First-principles data

| Crystal | Case | Theory | Remark | Result |
|---|---|---|---|---|
| interstitial F at the Σ5 (310)[001] symmetric tilt grain boundary in θ-CuAl2 | lowest-energy interstitial site, one solute atom per 0.91 nm² | r2SCAN | not checked against measurements | segregation energy from an interstitial site in bulk CuAl2 (negative if bound) -0.11 eV |
| interstitial N at the coincidence interface of Al-terminated θ-CuAl2(001) with TiN(001) | solute coverage 1 atom per 0.72 nm², 1:4 coincidence cell, 0° rotation, TiN strained 0.3% and 0.3% | RPBE | not checked against measurements; an idealized interface, with no sites tried inside the TiN | segregation energy from an interstitial site in bulk CuAl2 (negative if bound) (most stable site) 0.00 eV |
| interstitial F at the coincidence interface of Al-terminated θ-CuAl2(001) with O-terminated α-quartz SiO2(0001) | most stable interstitial site, one solute atom per 1.08 nm², matched at 3:5 surface cells, rotated by 15°, SiO2 strained by 3.5% and -0.4% | r2SCAN | not checked against measurements; an idealized interface, with no sites tried inside the SiO2; the partner has distorted | segregation energy from an interstitial site in bulk CuAl2 (negative if bound) -1.84 eV |
| interstitial N at the metastable form of the coincidence interface of Al-terminated θ-CuAl2(001) with Ta-terminated WC-type TaN(0001) | solute coverage 1 atom per 1.08 nm², 3:15 coincidence cell, 15° rotation, TaN strained 0.1% and -3.7% | r2SCAN | not checked against measurements; an idealized interface, with no sites tried inside the TaN; the clean interface may be only metastable | segregation energy from an interstitial site in bulk CuAl2 (negative if bound) (most stable site) -0.41 eV |
| interstitial C at the coincidence interface of Al-terminated θ-CuAl2(001) with two sheets of graphene | one solute per 1.08 nm² of interface, 3:20 surface-cell match, rotation angle 15°, graphene under 3.5% and -0.4% in-plane strain | RPBE+D4 | not checked against measurements; an idealized interface, with no sites tried inside the graphene | segregation energy from an interstitial site in bulk CuAl2 (negative if bound) (most stable site) 0.03 eV |
| interstitial H at the coincidence interface of Al-terminated θ-CuAl2(001) with Ti(0001) | one solute atom per 1.08 nm², matched at 3:15 surface cells, rotated by 15°, Ti strained by 0.1% and -3.6% | RPBE | not checked against measurements; an idealized interface, with no sites tried inside the Ti; the partner has distorted; the interface was relaxed in a higher electronic state | segregation energy from an interstitial site in bulk CuAl2 (negative if bound) (most stable site) -1.03 eV |